{"formula": "surface reaction NH₃_ads → NH₂_ads + H_ads on Mo(110) with 1.8 × 10¹⁴ cm⁻² of preadsorbed CH₂CHCHCH₂", "case": "simulation cell of 1.12 nm² in the surface plane", "xc": "RPBE//rev-vdW-DF2", "remark": "not checked against measurements; the layer has a lower arrangement that the search missed", "surface reaction energy ΔE, each adsorbate in its own cell [eV]": -0.88}
{"formula": "Al(N(CH3)2)2I adsorbed on Al/Cu-terminated η2-CuAl(001) (axes b < c < a)", "xc": "detailed balance with unit sticking on RPBE//rev-vdW-DF2", "remark": "the same calculation in rev-vdW-DF2 missed its lab check on binding energies", "common logarithm of the desorption rate coefficient k_des in s⁻¹ at 200 °C": 4.2, "common logarithm of the desorption rate coefficient k_des in s⁻¹ at 300 °C": 7.0, "common logarithm of the desorption rate coefficient k_des in s⁻¹ at 400 °C": 8.9}
{"formula": "bare Pd(111) surface", "case": "ordered monolayer of the amine C8H19N (R-NH2 → RNH2*, R = octyl), Γ = 5.09 molecules nm⁻², 1/cell", "xc": "rev-vdW-DF2", "remark": "r2SCAN+rVV10's magnetism here may be an artefact", "n(gauche) for the tail bonds [per cell]": 0, "average number of bonds to the surface [per molecule]": 1, "length of the bond between the molecule's nitrogen atom and the surface palladium atom [angstrom]": 2.20}
{"formula": "monoclinic ZrO₂", "sg": "P2₁/c", "case": "point defect Zn(Zr), spin magnetic moments of 1 and 0 μB in charge states -1 and -2, respectively", "xc": "HISS + one-dimensional multiphonon theory with HSE06 coupling", "remark": "one charge is never the lowest (negative U); the host also self-traps holes; from an extrapolated curve; other routes probably dominate; such values missed their lab check badly, and real capture can be far faster", "direct nonradiative multiphonon hole capture cross section at T = 300 K, initial charge state -2 [cm²]": 1.1e-14}
{"formula": "substitutional La at the Si site near the interface between SiO₂ and the polar faces of 4H-SiC", "case": "C-coordinated site (CN = 4) in 4H-SiC, d = 0.9 Å from interface 2, (0001̄) C face in contact with SiO₂", "xc": "HISS", "remark": "one site in one model; includes a wider rearrangement of the stack; not converged with the cell's size; its depth differs with its charge", "effective correlation energy U for defect charge q = -2 [eV]": -2.32}
{"formula": "(0001) slab in vacuum with 6 cation layers cleaved from bulk wurtzite AlN (space group P6_3mc)", "case": "2×2 cell, with 1 × (F⁻ added on the positive face and H⁺ added on the negative face) per 33 Å² cell, faces named by its polarization as cut", "xc": "one-shot HSE06 on r2SCAN+rVV10 orbitals and geometries", "remark": "not checked against measurements; the film left that phase as it relaxed, and what it became depends on the search; sensitive to the arrangement of H; the k-mesh can miss a band edge", "ionisation energy of the positively polarised face [eV]": 8.34, "ionisation energy at the polarisation's negative face [eV]": 4.51, "depth of the conduction band minimum below the vacuum level of the positive polar face [eV]": 5.06, "electron affinity E_vac − E_C on the side with negative bound polarization charge [eV]": 1.24, "theoretical E_gap (counting any surface states) [eV]": 3.28}
{"formula": "amorphous Ga-Zn oxide (Ga:Zn = 1:5)", "case": "O atom (bonded to 1 Ga and 3 Zn; 3.77 Å from the defect) at an O vacancy (charge 0; the missing O was bonded to 4 Zn; nearest metals Zn at 1.6 Å, Zn at 1.7 Å, Zn at 1.9 Å, Zn at 2.4 Å and Zn at 3.1 Å)", "xc": "r2SCAN", "remark": "not checked against measurements; a learned potential made the glass; with the core hole its sign may differ", "O 1s binding energy shift without final-state effects, relative to the O average in the defect-free film [eV]": -0.08, "defect-induced initial-state shift in the O 1s binding energy of the same atom [eV]": -0.26}
{"formula": "anatase TiO₂", "sg": "I4₁/amd", "case": "point defect Cr(Ti), spin magnetic moments of 2 and 3 μB in charge states 0 and -1, respectively", "xc": "HISS", "remark": "the host also self-traps holes; such values missed their lab check", "classical (Franck-Condon) emission energy for radiative hole capture at charge -1 [eV]": 0.84, "E_abs for hole photoemission to the valence band from q = 0 (vertical) [eV]": 3.26}
{"formula": "Cl transfer to the surface (MoCl₅* → MoCl₄* + Cl*) on the Si-terminated Mo₃Si(110) slab with a preadsorbed Mo layer of 17.7 atoms nm⁻²", "case": "simulation cell of 1.35 nm² in the surface plane", "xc": "harmonic transition-state theory on r2SCAN+rVV10//rev-vdW-DF2", "remark": "the same calculation in rev-vdW-DF2 missed its lab check on clean surfaces' barriers; an adsorbed state may be short-lived; it may split as it lands; may be too fast, as any rise to the separated fragments isn't counted; a reactant or product has no intact minimum; further bonds break past the saddle", "200 °C forward rate constant, log10(k/s⁻¹)": 12.1, "300 °C forward rate constant, log10(k/s⁻¹)": 12.2, "400 °C forward rate constant, log10(k/s⁻¹)": 12.3}
{"formula": "alpha-quartz SiO₂", "case": "C(O)–Cuᵢ center, M_tot = 1 μ_B at q = 0, M_tot = 0 μ_B at q = -1, metastable state at q = -1", "xc": "HISS", "remark": "such values missed their lab check", "E_em for electron capture at q = 0 (vertical, if radiative) [eV]": 1.53, "vertical photoionisation energy for electron release from charge state -1 [eV]": 3.66, "classical (Franck-Condon) emission energy for radiative hole capture at charge -1 [eV]": 5.32, "E_abs for hole photoemission to the valence band from q = 0 (vertical) [eV]": 7.45}
{"formula": "a single P adatom on bare β-Mo2N(001)", "xc": "r2SCAN+rVV10", "remark": "this method missed its lab check on barriers; the slab's magnetism may be an artefact", "hopping diffusion barrier E_hop along the lowest-barrier direction [eV]": 2.274}
{"formula": "gaseous Mo(N(CH3)2)3(HCOO)", "xc": "r2SCAN-D4//ωB97X-D3(BJ)", "singlet–triplet gap (E_T − E_S) [kJ mol⁻¹]": 0.3}
{"formula": "antipolar orthorhombic (Pbca) ZrO2 with La on 3.12% of the cation sites and V on 3.12% of the cation sites", "case": "stress-free, one quasi-random Zr30LaVO64 cell", "xc": "r2SCAN+rVV10", "V per cation [Å3]": 33.81}
{"formula": "amorphous Ga-Zn oxide (Ga:Zn = 2:1)", "case": "O atom (neighbours Ga at 1.84 Å (which has 4 O), Ga at 1.95 Å (3 O), Zn at 2.03 Å (4 O), Zn at 2.38 Å (5 O); 3.26 Å from the defect) at an O vacancy (charge 0; the missing O was bonded to 2 Ga and 1 Zn; nearest metals Ga at 1.5 Å, Ga at 1.5 Å, Zn at 2.3 Å, Ga at 2.9 Å and Ga at 3.3 Å)", "xc": "r2SCAN with a full core hole", "remark": "such values missed their lab check; a learned potential made the glass", "O K-edge XAS onset shift vs. the same atom in the defect-free structure [eV]": -0.38, "O K-edge absorption centroid shift relative to the same atom without the defect [eV]": 0.10}
{"formula": "Ta₂O₅ with an amorphous structure", "case": "reaction Ta-O + H2S → Ta-SH + H-O of one molecule with one Ta-O bond, TS structure for a 2.02 Å scissile bond chosen as representative, where the attacked tantalum has 6 O ligands and the leaving oxygen binds 2 Ta at 167° to the bond", "xc": "r2SCAN+rVV10", "remark": "a learned potential made the glass; the attacked bond doesn't fully break", "wavenumber of the imaginary mode with the remaining glass immobilised [cm-1]": 643, "internuclear distance r between the attacked tantalum and the leaving oxygen [angstrom]": 2.20, "Ta···S separation of the attacked centre and the guest molecule's S [angstrom]": 2.59, "interatomic distance between the reacting molecule's S and the migrating H [angstrom]": 1.80, "internuclear distance r from the migrating H to the leaving-group O [angstrom]": 1.15}
{"formula": "clean Si0.25Ge0.75(001)-2×1", "case": "band of the twist of SiH2 bonded to C and Si (mixed with the bend of SiH bonded to two Ge and Si; rock of CH3 bonded to Si; one mode per cell) at the reacting site after the step SiH3CH3(g) → SiH2CH3* + H* (at the two atoms of one dimer (bare Si and bare Si)), 2.5 nm² cell", "xc": "PBEsol", "remark": "not checked against measurements; the product may have lower forms; rough, from few k-points", "IR intensity per cell summed over both in-plane directions [km/mol]": 200}
{"formula": "(0001) surface of β-Si₃N₄ with 6.0 F/nm² and 6.0 NH/nm²", "case": "Hf atom (bonded to 4 Br, and to F of the surface) of intact adsorbed HfBr4, areal coverage of 0.67 per square nanometer", "xc": "PBEsol ΔSCF on r2SCAN+rVV10 geometries", "remark": "not checked against measurements; less sure for a transition metal in a compound", "ΔBE(Hf 4f7/2) vs. gas-phase HfBr₄ (reference Hf bonded to 4 Br) [eV]": -1.03}
{"formula": "zinc-blende CdTe", "sg": "F-43m", "case": "I on Te's site, charge +1, atom: Te with 4 Cd at 2.79 to 2.86 Å, 4.7 Å from the defect", "xc": "r2SCAN", "Te Bader charge q (ground state) [e]": -0.59, "defect-induced change in the Bader charge on tellurium [e]": 0.01}
{"formula": "a single Ag adatom on monolayer 1T-ZrS2", "xc": "transition-state theory on rev-vdW-DF2 with r2SCAN+rVV10's prefactor", "remark": "the same calculation in r2SCAN+rVV10 missed its lab check on barriers; only a scale, as the barrier is under 3 kT", "hop frequency per pathway in the easiest direction at 400 °C [s⁻¹]": 1.3e+11}
{"formula": "the product complex of the gas-phase ligand exchange WH2(O)F2 + AlH3 → WH3(O)F + AlH2F", "case": "singlet", "xc": "ωB97X-D3(BJ) (ωB97X-V for some structures)", "S_rel (298 K, 1 bar, separated reactants as zero) [J/(mol K)]": -148.5}
{"formula": "exchange reaction RuO(CH₃)₂F₂(g) + Al(CH₃)₃(g) → RuO(CH₃)₃F(g) + Al(CH₃)₂F(g)", "xc": "PBE0-D3(BJ)//ωB97X-D3(BJ)", "remark": "not checked against measurements", "ΔH_rxn at 298 K [kJ mol⁻¹]": -161.4}
{"formula": "FE PbTiO₃ (tetragonal, P4mm, (001) orientation) between the Ru-terminated faces of two RuAl(001) electrodes shorted together", "case": "16 cation layers, TiO₂ below, PbO above, CsCl-type RuAl lattice-matched to the film, abrupt interfaces, monodomain", "xc": "LDA on r2SCAN+rVV10 geometries", "remark": "not checked against measurements; the electrode is strained by up to 8.0%; carriers spilled into the film in r2SCAN+rVV10, so barriers and fields reflect a pinned band edge, not the interface; such voltages were far off in lab checks, mostly with the wrong sign", "built-in potential at zero displacement field (top minus bottom electron barrier) [V]": 0.16}
{"formula": "bare CoSi2(111), ending in a Si-Co-Si trilayer", "case": "surface Si atom (bonded to 4 Co and 3 Si, and to Hf of the adsorbate; 1.5 Å below the adsorbate-free surface's top heavy atom) beside reacted HfI4 (split into HfI3 (on Co and Si) and I (on Co and Si)), coverage 0.91 per nm²", "xc": "r2SCAN ΔSCF on r2SCAN+rVV10 geometries", "remark": "its lab check passed, but had no case like this; other products may be lower", "Si 2p3/2 BE (vs. E_F, one-point calibration to experiment) [eV]": 99.31, "XPS chemical shift of Si 2p3/2 from the substrate component [eV]": -0.08, "Si 2p3/2 XPS shift due to initial-state effects, measured from the substrate's own peak [eV]": -0.02, "final-state relaxation term in BE(Si 2p3/2) − BE(substrate Si 2p3/2) [eV]": -0.06}
{"formula": "abstraction reaction Co(TMEDA)Cl₂ + NH₂ -> Co(CH₃N(CH₃)CH₂CHN(CH₃)CH₃)Cl₂ + NH₃ (gas phase)", "case": "tmeda: tetramethylethylenediamine", "xc": "transition-state theory with Eckart tunneling on r2SCAN-D4//ωB97X-D3(BJ)", "remark": "not checked against measurements; spin-contaminated", "log10 rate constant (cm3 molecule-1 s-1, 100 °C, high-P limit)": -9.3, "log10 rate constant (cm3 molecule-1 s-1, 200 °C, high-P limit)": -9.8, "log10 rate constant (cm3 molecule-1 s-1, 300 °C, high-P limit)": -10.3, "log10 rate constant (cm3 molecule-1 s-1, 400 °C, high-P limit)": -10.8}
{"formula": "clean Ru(0001) surface", "case": "loss peak (mostly the symmetric C-H stretch of CH3 bonded to O) in the infrared difference spectrum (after less before, reacting groups only, field normal to the surface, 20 cm-1 line width) of the step OMe* → H2C=O* + H* (earlier: OMe is adsorbed alone), lateral cell size 1.0 nm²", "xc": "r2SCAN+rVV10", "remark": "not checked against measurements; the product may have lower forms", "IR intensity loss per cell (equivalent single line of the same peak height) [km/mol]": 22}
{"formula": "gas-phase protolysis Pt(CH2CHCH2)2 + CH3C(O)OH → Pt(CH2CHCH2)(CH3C(O)O) + CH3CHCH2", "xc": "r2SCAN-D4//ωB97X-D3(BJ)", "remark": "the same calculation in ωB97M-V missed its lab check on activation energies; part of the path wasn't followed, so the barrier may be higher", "298 K activation enthalpy for the singlet channel measured from the separated-reactant asymptote [kJ mol⁻¹]": 27.5}
{"formula": "α-Al2O3", "case": "Bi on Al's site, charge -1, spin 1/2, about C3 symmetry", "xc": "PBEsol on HSE06 geometries", "spin population summed over all Al atoms [electrons]": 0.06, "spin population summed over all Bi atoms [electrons]": 0.45, "spin population summed over all O atoms [electrons]": 0.48}
{"formula": "Zn at the (114)[11̄0] Σ9 STGB of fcc Ir", "case": "Ir-site substitution, solute areal density 3.19 nm⁻²", "xc": "r2SCAN", "remark": "a lower structure may exist", "minimum Zn–Ir separation [angstrom]": 2.54, "closest Zn-Zn approach [angstrom]": 2.72, "net Bader charge of the Zn solute atom [e]": 0.58, "GB expansion along the plane normal, referenced to the clean GB [angstrom]": -0.07}
{"formula": "bare MgO(100)", "case": "surface Mg atom (bonded to 4 O, and to F of the adsorbate; level with the adsorbate-free surface's top heavy atom; one of 3 alike) beside reacted XeF2 (split into Xe (with no bond to the surface) and 2 × F (on Mg)), coverage 0.71 per nm²", "xc": "r2SCAN+rVV10", "remark": "other products may be lower", "shortest Mg–O bond length [angstrom]": 2.03, "longest Mg–O bond [angstrom]": 2.10, "d(Mg–F_ads) [angstrom]": 2.29}
{"formula": "the reaction SiHCl3* → SiHCl2* + Cl* on Si-terminated tetragonal WSi2(112) precovered with 9.6 CO per nm²", "case": "1.24 nm² cell", "xc": "harmonic transition-state theory on RPBE//rev-vdW-DF2", "remark": "the surface itself rearranges; the layer rearranges into a lower form than its reference; the layer has a lower arrangement that the search missed; counts from the reactant's rearranged layer; the top may be too high, as its layer is in a higher form than the reactant's; the search may have missed a lower arrangement of the layer; may include a further rebuilding of the surface; the layer is metastable; the reactant is unbound in this method, so this means little", "200 °C forward rate constant, log10(k/s⁻¹)": -9.1, "300 °C forward rate constant, log10(k/s⁻¹)": -5.5, "400 °C forward rate constant, log10(k/s⁻¹)": -2.9}
{"formula": "gas-phase dissociative electron attachment e⁻ + Mo(CO)5(SMe2) → Mo(CO)4(SMe2)⁻ + CO", "xc": "B2GP-PLYP-D3(BJ)//ωB97X-D3(BJ)", "remark": "not checked against measurements", "0 K thermochemical limit for the reaction [eV]": 0.36}
{"formula": "2H-MoS₂", "case": "C(S)–C(S) center, 2H polytype, at the measured lattice, charge -1, D3h symmetry, local vibrational mode: the highest of 5, shared by the defect's C and C", "xc": "r2SCAN", "¹²C→¹³C isotope shift of the harmonic frequency with both defect C atoms substituted [cm-1]": -26.1}